[PBEsol] Ga4CO4 [I-4], +1.5% uniaxial strain along [110]: lowest ω_opt(Γ) (< 0 if imaginary) = 151.0 cm-1, average high-frequency dielectric constant = 4.482, mean long-wavelength refractive index = 2.117
[CAM-B3LYP] GeTiO4 [Cmmm], lattice parameters set to GeSiO4 values: calculated E_g = 6.47 eV
[r2SCAN] ordered In0.6Al0.4As0.2Sb0.8 [R3m], (10-10) biaxial strain, ε = +1%: strain-induced change in total energy = 1.870 meV per atom, half-trace of the in-plane stress tensor (compression negative) = 0.954 GPa
[PET-OMat-S (machine-learned potential)] ZrNi2Si2 [I4/mmm], (110) biaxial strain, ε = -2.25%: strain-induced change in total energy = 12.16 meV per atom, half-trace of the in-plane stress tensor (compression negative) = -6.348 GPa